{"compound": "monoclinic Bi2Sb2Se3Te3", "space_group": "Pm", "system": "isolated sheet, 2 layers", "method": "r2SCAN+D3(BJ)", "remark": "doubtful", "ionization potential [eV]": 4.78}
{"compound": "BiSbS3", "space_group": "R3m", "system": "sheet, 1 layer", "method": "PBE+D3(BJ)", "remark": "doubtful", "ionization potential [eV]": 6.05}
{"compound": "Hf2ZrS6", "space_group": "R-3", "system": "sheet, 1 layer", "method": "HSE06@PBE", "ionization potential [eV]": 6.91}
{"compound": "zirconium(IV) oxide", "system": "film, in (010) orientation,, about 8 Å thick, with W for the outermost Zr", "method": "DFT (PBE)", "ionization potential [eV]": 5.54}
{"compound": "bismuthinite (Bi2S3)", "space_group": "Pnma", "system": "sheet, 1 layer", "method": "PBE+D3(BJ)", "ionization potential [eV]": 5.88}
{"compound": "BiSb3Se2Te4", "space_group": "Pm", "system": "sheet, 1 layer", "method": "HSE06@PBE", "remark": "doubtful", "ionization potential [eV]": 5.22}
{"compound": "rhombohedral InAlSbBi(11-20)", "space_group": "R3m", "system": "9.2 Å film", "method": "PBE+rVV10L", "ionization potential [eV]": 4.51}
{"compound": "orthorhombic Na2ZnGeO4(110)", "space_group": "C2221", "system": "10.9 Å film", "method": "DFT (PBEsol)", "ionization potential [eV]": 5.50}
{"compound": "Cs2ZrI6", "space_group": "Fm-3m", "system": "(111) surface, 13.3 Å film", "method": "HSE06@PBE", "ionization potential [eV]": 6.22}
{"compound": "PdPtS2", "space_group": "Pmm2", "system": "(110) surface, 12.1 Å film", "method": "DFT (PBEsol)", "ionization potential [eV]": 5.45}
{"compound": "LuNbO4", "space_group": "I41/amd", "system": "(110) surface, 10.1 Å film", "method": "r2SCAN meta-GGA", "ionization potential [eV]": 7.74}
{"compound": "orthorhombic silicon(IV) oxide(010)", "space_group": "Pna21", "system": "10.6 Å film", "method": "HSE06@PBE", "ionization potential [eV]": 9.42, "measured": "SiO2 (amorphous): ionisation energy 9.4 eV"}
{"compound": "rhombohedral ordered Sc0.75Al0.25N(11-20)", "space_group": "R-3m", "system": "7.8 Å film", "method": "DFT-LDA", "ionization potential [eV]": 3.69}
{"compound": "Bi4Sb4Se3STe8", "system": "isolated sheet", "method": "HSEsol", "remark": "doubtful", "ionization potential [eV]": 5.28}
{"compound": "trigonal Ca-Mg-Bi compound CaMg2Bi2(0001)", "space_group": "P-3m1", "system": "22.8 Å film", "method": "HSE06@PBE", "ionization potential [eV]": 4.00}
{"compound": "rhombohedral gallium aluminum oxide (GaAlO3)", "space_group": "R3c", "system": "(11-20) face, 4.9 Å film", "method": "DFT-LDA", "ionization potential [eV]": 7.11}